HSE gives a Ga_Sn center in rutile SnO2 [P4_2/mnm] (charge +1, spin 1, about C2v symmetry, nucleus: Sn with 6 O at 2.05 to 2.09 Å, 3.57 Å from the atom with the most spin, mean of 4 alike) (remark: the isotropic part lacks core polarization) an isotropic component of the tin-119 hyperfine tensor of 10.5 MHz and a ¹¹⁹Sn dipolar hyperfine coupling T (A∥ = a_iso + 2T) of -0.59 MHz.